Computed values

When BeIr$_{2}$Ru in #123 is calculated with r²SCAN, the enthalpy of formation is -0.30 eV per atom.
We ran HSE on CuKO in #63 and found that its enthalpy of formation is -1.00 eV per atom.
When Cu$_{2}$YSi$_{2}$ in #139 is calculated with r²SCAN+rVV10, the enthalpy of formation is -0.65 eV per atom.
When Cd$_{2}$SrP$_{2}$ in #164 is calculated with r²SCAN, the enthalpy of formation is -0.75 eV per atom.
When RbKI$_{2}$O$_{6}$ in #146 is calculated with r²SCAN, the enthalpy of formation is -1.00 eV per atom.
We ran r²SCAN+D4 on AuNH$_{3}$Br in #11 and found that its enthalpy of formation is -0.38 eV per atom.
When CaCs$_{4}$F$_{6}$ in #148 is calculated with r²SCAN, the enthalpy of formation is -3.23 eV per atom.
We ran r²SCAN on InMg$_{2}$LiS$_{4}$ in #10 and found that its enthalpy of formation is -1.34 eV per atom.
When Ag$_{2}$PtLi$_{2}$ in #166 is calculated with r²SCAN, the enthalpy of formation is -0.30 eV per atom.
We ran r²SCAN+rVV10 on KMn2PSe in I4mm and found that its enthalpy of formation is -0.91 eV per atom.
We ran r²SCAN on CdAu$_{2}$Pd in #123 and found that its enthalpy of formation is -0.30 eV per atom.
When Ca3SbH(BH4)2 in P21 is calculated with GGA-PBEsol, the enthalpy of formation is -0.49 eV per atom.
When AlHgF$_{4}$ in #12 is calculated with HSE, the enthalpy of formation is -2.90 eV per atom.
When Cs2PtS2 in Immm is calculated with r²SCAN, the enthalpy of formation is -1.10 eV per atom.
We ran r²SCAN+rVV10 on delafossite TaAgN$_{2}$ and found that its enthalpy of formation is -0.66 eV per atom.
When K3NaPb4O6 in R3 is calculated with r²SCAN, the enthalpy of formation is -1.40 eV per atom.
We ran r²SCAN on LaBaTlF$_{6}$ in #174 and found that its enthalpy of formation is -3.82 eV per atom.
When trigonal Ta2SiNS4 in P-3m1 is calculated with r²SCAN+rVV10, the enthalpy of formation is -1.00 eV per atom.
We ran r²SCAN on ZrYN$_{2}$ in #141 and found that its enthalpy of formation is -1.93 eV per atom.
We ran r²SCAN+rVV10 on testibiopalladite (PdSbTe) and found that its enthalpy of formation is -0.38 eV per atom.
We ran GGA-PBE on WFeP in Pnma and found that its enthalpy of formation is -0.46 eV per atom.
We ran r²SCAN on Gd3NF6 in Imm2 and found that its enthalpy of formation is -3.79 eV per atom.
We ran r²SCAN on NaSnF3 in R3c and found that its enthalpy of formation is -2.64 eV per atom.
When VBaK$_{3}$S$_{5}$ in #186 is calculated with r²SCAN+rVV10, the enthalpy of formation is -1.35 eV per atom.
When ThYTe$_{4}$Cl in #107 is calculated with r²SCAN+rVV10, the enthalpy of formation is -1.43 eV per atom.
We ran r²SCAN on Th$_{3}$P$_{2}$N$_{2}$ in #166 and found that its enthalpy of formation is -1.85 eV per atom.
When schiavinatoite (NbBO$_{4}$) is calculated with r²SCAN, the enthalpy of formation is -2.80 eV per atom.
We ran r²SCAN+rVV10 on W$_{3}$Se$_{2}$S$_{4}$ in #189 and found that its enthalpy of formation is -0.79 eV per atom.
When nickel monohydride in #186 is calculated with r²SCAN, the enthalpy of formation is 0.01 eV per atom. When NiH (Fm-3m) is measured, the formation enthalpy is -4.4 kJ/mol.
When tetradymite-type Sb$_{2}$Te$_{2}$Se is calculated with optB86b-vdW, the enthalpy of formation is -0.18 eV per atom.
We ran r²SCAN on Al$_{3}$Ni$_{5}$Hf$_{5}$Sb$_{2}$ in #5 and found that its enthalpy of formation is -0.65 eV per atom.
When Sn$_{2}$CdY in #123 is calculated with GGA-PBE, the enthalpy of formation is -0.45 eV per atom.